First-principles data

According to HSE06, an Al-on-Hf substitution neighboring a W-on-Hf substitution in baddeleyite-type HfO2 (charge 0, spin 1/2, about C1 symmetry, nucleus: O with 1 W at 1.93 Å and 2 Hf at 2.16 Å, 1.93 Å from the atom with the most spin) (remark: the sign means little, as η is near 1) has a ¹⁷O quadrupole coupling constant of -2.49 MHz and a nuclear quadrupole coupling asymmetry η of 0.93.